Simulation summary

Mn3AlC (Pm-3m) / revPBE / volume per atom 11.3 Å³ per atom
MgHgZn3S5 (R3m) / PW91 / enthalpy of formation -0.85 eV atom⁻¹
Ga3NO3 (P63/m) / PBEsol (remark: doubtful: the gap is so narrow that the bands may be crossed or inverted) / calculated energy gap 0.05 eV
gadolinium pyrogermanate (Fd-3m) / PBE+U / unit-cell parameter a 10.13 Å; vs expt.: a = 9.995 Å (pyrochlore, high-pressure form)
LaTaP2I2 (R-3m) / rev-vdW-DF2 / volume per atom 26.1 Å³ per atom
ZrSnSe4 (P-3m1), (0001)-plane biaxial strain: +2% / PBE / calculated lowest direct bandgap 1.034 eV
ordered Mo0.5W0.5N (P-6m2) / PBEsol / crystal density 12.78 g/cc / average nearest-neighbour interatomic distance 2.163 Å / unit-cell parameter a 2.845 Å / lattice parameter c 5.706 Å / average nearest-neighbor distance at the 6-coordinate Mo site 2.202 Å
NaAgO (I4/mmm), +2% [001] uniaxial strain, lateral dimensions fixed / PBE (remark: without LO-TO splitting) / ω_max(Γ) 480 cm^-1
CuPO2 (P4mm) / SevenNet-l3i5 (machine-learned potential) / volume per atom 10.1 Å³ per atom
ordered Ta0.5Nb0.5P (Imm2) / PW91 / G_VRH 111.1 GPa / E_VRH 280.4 GPa / Poisson's ratio (Voigt–Reuss–Hill average) 0.262 / polycrystalline longitudinal sound velocity 6.297 km s⁻¹ / polycrystalline transverse sound velocity 3.576 km s⁻¹ / Debye characteristic temperature from elastic data 469.3 K
SiZr2TiO8 (P-4m2) / MACE-MPA-0 (machine-learned potential) / wavenumber of the lowest-lying optical phonon at the Brillouin zone centre (negative if imaginary) -169.1 cm^-1
Mg3Al2S6 (R3) / HSE06@PBE / calculated lowest direct bandgap 4.095 eV
CdNi3Zn4O8 (P3m1) / PBE+U / enthalpy of formation -1.43 eV atom⁻¹
AuTlSeTe (P3m1), at 2 GPa / PBEsol / volume per atom 29.9 Å³ per atom
HfVTi2O8 (Cmmm), +1.6% uniaxial strain along [100] / r²SCAN+rVV10 / max. atomic spin moment ms 0.963 μB
MgLaLuSe4 (I4mm) / PBEsol / hole effective mass mh* harmonically averaged over directions 0.583 m₀